substitutional Co on the W site next to S vacancy in freestanding 2H-WS2 monolayer by r2SCAN+rVV10 (remark: not checked against measurements) => formation energy when neutral (from hcp Co, bcc W and α-S) 5.32 eV
Ti on S's site in free-standing monolayer 2H-MoS2 by rev-vdW-DF2 (remark: not checked against measurements) => formation energy when neutral (from hcp Ti and α-S) 2.66 eV
F on Se's site beside a vacancy of Se across the layer in free-standing monolayer 2H-WSe2 by rev-vdW-DF2 (remark: a lower bound, as the guest's own compounds aren't counted; not checked against measurements) => formation energy when neutral (W-rich, with F from F2 gas) 0.46 eV, formation energy when neutral (Se-rich, with F from F2 gas) 1.94 eV
an adatom of Ag on free-standing monolayer 2H-MoSe2 by r2SCAN+rVV10 (remark: not checked against measurements) => formation energy when neutral (from fcc Ag) 2.32 eV
H_Te defect in a free-standing 2H-MoTe2 monolayer by hybrid DFT (HSE06) (remark: a lower bound, as the guest's own compounds aren't counted; not checked against measurements) => formation energy when neutral (Mo-rich, with H from H2 gas) 1.47 eV, formation energy when neutral (Te-rich, with H from H2 gas) 1.97 eV
Cd on B's site in free-standing monolayer h-BN by rev-vdW-DF2 (remark: depends on the cell's size; not checked against measurements) => formation energy when neutral (from hcp Cd and α-B) 8.15 eV